gallium arsenide, gallium monovacancy complexed with substitutional nitrogen on the arsenic site, most stable configuration of each charge state by HSE06 hybrid DFT → min eig(P_ij), elastic dipole tensor, q = -3, E_F − E_VBM = 0 (positive for expansion) -16.9 eV, intermediate principal component of the defect elastic dipole in charge state -3, Fermi energy at the valence-band maximum, positive for a defect that expands the host -16.9 eV, most positive principal value of the elastic dipole tensor for charge state -3, Fermi level pinned at the VBM (positive for an expansive defect) -8.5 eV
the aqueous cleavage of the Zr-O bond of Zr(OSiH3)2(OH)-OSiH3 (a cluster model of a silicate of Zr) by F⁻, 3 further explicit waters, etchant at 1 mol/L, a path on which the metal first binds the new group by r²SCAN-D4/SMD//B3LYP-D4 (remark: this method missed its lab check; includes the metal's uptake of water; the metal may hold too few waters; forms with a further bridge, which can be much lower, were left out) → Gibbs free energy of the product complex relative to the separated reactants at 25 °C -32.5 kJ mol⁻¹
intermediate in the aqueous oxidation of the Si-Si bond of Si(OH)3-SiH2F (a cluster model of silicon) by H2O2, 3 further explicit waters, etchant at 1 mol/L, multistep oxidation; at this point: with the bond whole by ωB97M-V/SMD//B3LYP-D4 → Wiberg bond index of the Si–Si bond to the leaving group 0.87, intrinsic atomic orbital (IAO) charge on the Si center 1.47 e, q_IAO(leaving Si) 0.84 e
clean Si0.75Ge0.25(001)(2×1), band of the antisymmetric Si-H stretch of SiH3 bonded to Si (one mode per cell) at the reacting site after the step SiH4(g) → SiH3* + H* (at the two atoms of one dimer (bare Si and bare Si)), 2.4 nm² surface cell by r²SCAN+rVV10 (remark: not checked against measurements; the product may have lower forms) → infrared intensity per cell for polarization perpendicular to the surface 0.8 km/mol
oxygen vacancy in amorphous indium–gallium–zinc oxide (In:Ga:Zn atomic ratio 1:4:1), mean of the values at the individual sites by HSE06 + transition-state theory with r²SCAN prefactors (remark: a learned potential made the glass; not checked against measurements) → log10(rate/s⁻¹) at T = 100 °C, vacancy migration by the lowest-barrier single hop, charge +2 4.0, log10(rate/s⁻¹) at T = 250 °C, vacancy migration by the lowest-barrier single hop, charge +2 6.7, log10(rate/s⁻¹) at T = 400 °C, vacancy migration by the lowest-barrier single hop, charge +2 8.1
amorphous In-Ga-Zn-O (In:Ga:Zn = 1:3:6), O atom (bonded to 2 Ga and 1 Zn; to 1 In, 2 Ga and 1 Zn without the defect; 1.61 Å from the defect) at interstitial H (charge +1; as a hydroxyl; nearest metals Zn at 2.4 Å, Zn at 2.4 Å, Zn at 2.5 Å, Ga at 2.6 Å and Zn at 2.6 Å) by LAK on r²SCAN geometries (remark: such values missed their lab check; a learned potential made the glass) → C_Q (e²qQ/h) of ¹⁷O 4.28 MHz
amorphous In-Ga-Zn oxide (In:Ga:Zn = 1:3:2), O atom (bonded to 2 Ga and 1 Zn; to 1 In, 2 Ga and 1 Zn without the defect; 3.48 Å from the defect) at an O vacancy (charge 0; the missing O was bonded to 2 In, 1 Ga and 1 Zn; nearest metals In at 1.8 Å, Zn at 1.9 Å, In at 2.3 Å, Zn at 3.2 Å and Ga at 3.2 Å) by HSE06 on r²SCAN geometries (remark: such values missed their lab check; a learned potential made the glass; includes a lasting rearrangement of the glass) → C_Q (e²qQ/h) of ¹⁷O 4.24 MHz
reaction TaH3(cyclo[CCHCHCHCH])(Cp)* → TaH3(Cp)* + cyclo[CCHCHCHCH]* on N-terminated ε-TaN(10-11) by harmonic transition-state theory on optB88-vdW//rev-vdW-DF2 (remark: the same calculation in rev-vdW-DF2 missed its lab check on barriers; an adsorbate's ring lies on the surface, and has nearly left its metal; the saddle has no imaginary mode on a rigid slab; the barrier may be too low, as DFT didn't follow the whole path) → log10 k_fwd (s⁻¹) at 200 °C 1.3, log10 k_fwd (s⁻¹) at 300 °C 3.6, log10 k_fwd (s⁻¹) at 400 °C 5.1
aluminum nitride, substitutional nickel on the aluminum site, charge -2, spin 1/2, about Cs symmetry, nucleus: Ni with 4 N at 2.06 to 2.18 Å, part of the defect and with the most spin by HSE06 hybrid DFT (remark: not checked against measurements) → eQV_zz/h for ⁶¹Ni 85.1 MHz, quadrupolar asymmetry parameter η_Q 0.53
the reaction N2H4* → 2 NH2* on Mo(321) precovered with 7.2 Cl per nm², 1.11 nm² cell by harmonic transition-state theory on RPBE//rev-vdW-DF2 → log10 k_fwd (s⁻¹) at 200 °C 6.8, log10 k_fwd (s⁻¹) at 300 °C 8.0, log10 k_fwd (s⁻¹) at 400 °C 8.8, log10 of the site-normalized backward rate constant in s⁻¹ at unit coverages, 300 °C -15.4
alpha-alumina, substitutional yttrium on the aluminum site complexed with substitutional lanthanum on the aluminum site, charge -1, spin 1/2, about C1 symmetry, nucleus: Al with 6 O at 1.83 to 2.01 Å, 2.98 Å from the atom with the most spin by HSE06 hybrid DFT → aluminum-27 nuclear quadrupole coupling eQV_zz/h -4.41 MHz, quadrupolar asymmetry parameter η_Q 0.62, spin-up minus spin-down electron count in the atom's Voronoi cell 0.003 electrons, s-orbital spin population in the atom's PAW sphere 0.002 electrons, d-projected spin magnetization within the atom's PAW sphere 0.001 electrons
a-Ga2O3, O atom (neighbours Ga at 1.79 Å (which has 4 O), Ga at 1.82 Å (5 O)), defect-free, melt-quenched sample 6, broadened by 1 eV, energy scale aligned to the experimental peak of ZnO by r²SCAN with a full core hole (remark: such values missed their lab check; a learned potential made the glass) → X-ray absorption onset E_onset at the O K edge (0.25 Mb criterion) 531.83 eV, center of gravity of the O K-edge absorption from 528 to 548 eV 538.56 eV, 1st peak energy in O K-XANES (of 2 peaks) 536.4 eV, O K-edge photoabsorption peak location (no. 2 of 2) 538.6 eV